Computed values

* shorted metal-ferroelectric-metal structure of Pca2_1 Hf$_{0.5}$Zr$_{0.5}$O$_2$(001) with Ag(110) as top and bottom electrodes, single-domain ordered-alloy slab with 8 cation planes, face-centered cubic silver strained to match it, abrupt contacts, P = 0 for cubic fluorite, planes indexed in the direction of P: r2SCAN+rVV10 (remark: not checked against measurements; the electrode is strained by up to 6.8%; an electrode reconstructed) out-of-plane polar displacement of cations relative to anions in cation layer 2 0.28 angstrom, out-of-plane polar displacement of cations relative to anions in cation layer 3 0.26 angstrom, out-of-plane polar displacement of cations relative to anions in cation layer 4 0.27 angstrom, out-of-plane polar displacement of cations relative to anions in cation layer 5 0.28 angstrom, out-of-plane polar displacement of cations relative to anions in cation layer 6 0.28 angstrom, out-of-plane polar displacement of cations relative to anions in cation layer 7 0.32 angstrom
* diamond cubic Si (Fd-3m), As on Si's site next to interstitial N, net spin 0 μB at charge +2 and 1 μB at charge +1: DFT-HSE06 (remark: one charge is never the lowest (negative U); the pair isn't bound at some charges; such values missed their lab check) spectral width of the emission at T = 0 K (e⁻ capture, initial q = +2) 0.07 eV
* Sn-doped monoclinic ZrO$_2$ (P21/c) with 6.25% of cation sites substituted, film constrained in plane to the (001) net of the polar phase, biaxially strained by +2%, own lowest-energy orientation, alloy modeled by one Zr$_{30}$Sn$_2$O$_{64}$ SQS: DFT-r2SCAN (remark: not checked against measurements) one third of the trace of the static dielectric tensor at fixed strain 20.1, ε$_r$,⊥ (static, clamped), long axis and twofold axis in the film's plane 22.9, average high-frequency dielectric constant ε$_∞$ 4.81, smallest eigenvalue of the static ε$_r$ tensor at zero strain change 16.6, middle principal static relative permittivity at fixed strain 20.6, maximum principal value of the clamped static dielectric tensor (constant strain) 23.0
* hafnium (P6$_3$/mmc), diffusion of interstitial fluorine, direction of maximum diffusivity, only weakly anisotropic: RPBE + harmonic transition-state theory on rescaled r2SCAN geometries and vibrations (remark: not checked against measurements) common logarithm of the diffusion constant in m² s⁻¹ at 100 °C -22.9, common logarithm of the diffusion constant in m² s⁻¹ at 400 °C -15.6, common logarithm of the diffusion constant in m² s⁻¹ at 800 °C -12.2, activation energy for diffusion from the Arrhenius slope at 400 °C 1.21 eV, common logarithm of the diffusion frequency factor D₀ in m²/s at 400 °C -6.5
* In$_2$O$_3$ in the amorphous phase, O atom (bonded to 3 In; to 4 In without the defect; 3.94 Å from the defect) at an O vacancy (charge 0; the missing O was bonded to 4 In; nearest metals In at 1.9 Å, In at 2.1 Å, In at 2.3 Å, In at 2.8 Å and In at 3.9 Å): DFT-r2SCAN (remark: such values missed their lab check; a learned potential made the glass; the structure isn't a minimum in HSE06; it may ionize in a larger cell) nuclear quadrupole coupling constant C_Q of ¹⁷O -4.41 MHz, EFG asymmetry parameter η 0.72
* 4H-silicon carbide, substitutional arsenic impurity at the silicon site next to a substitutional vanadium impurity at the silicon site, 4H polytype, charge +1, spin 1/2, on the hexagonal site of Si and the quasi-cubic site of Si, about Cs symmetry, nucleus: V with 4 C at 1.94 to 2.02 Å, part of the defect and with the most spin: DD-PBE0 on HSE06 geometries (remark: transition-metal guests' couplings missed their lab check; the orbital term is left out, and may be large) A$_{iso}$(⁵¹V) -63.2 MHz, axial anisotropy (A$_∥$ − A$_{iso}$)/2 of the ⁵¹V hyperfine tensor 83.3 MHz
* SiO$_2$(101) (α-cristobalite, 4.9 single silanols/nm²), band of the Hf-O stretch of O bonded to Hf and Si (mixed with the Hf-O stretch of OH bonded to Hf; one mode per cell) at the reacting site after the step Hf-O-H* + SiH(NMe2)3 → Hf-O-SiH(NMe2)2* + HNMe2 (earlier: HfCl4 binds at O-H and loses Cl as HCl, then H2O replaces the grafted group's Cl with OH, releasing HCl (three times)), supercell cross-section 1.6 nm²: r2SCAN+rVV10 (remark: not checked against measurements; the product may have lower forms; less sure, as it couples to atoms that were held) infrared band strength per cell for out-of-plane polarisation 1.6 km/mol
* GeSe$_2$ glass, one HCl molecule, static geometry at the minimum-energy site of one simulation cell, centre 3.35 Å from the closest atom of the guest-free glass, closest contact H···Se = 2.35 Å: r2SCAN+rVV10 (remark: a learned potential made the glass) atoms-in-molecules (AIM) net molecular charge -0.06 e, bond length r of the molecule 1.307 angstrom, max. glass-atom displacement 0.17 angstrom, ΔE$_{strain}$ of the amorphous host 0.05 eV